DFT results

compound  case  method  remark  Ca 2p core-level shift relative to the perfect crystal [eV]  initial-state Ca 2p binding-energy shift with respect to the pristine crystal [eV]  final-state contribution to the Ca 2p core-level shift relative to the perfect crystal [eV]
fluorite CaF₂  H at an interstitial site, charge +1, atom: Ca with 8 F at 2.21 to 2.54 Å and 1 H at 2.26 Å, 2.3 Å from the defect  r2SCAN ΔSCF  such values missed their lab check, which had only other elements  0.67  0.74  -0.07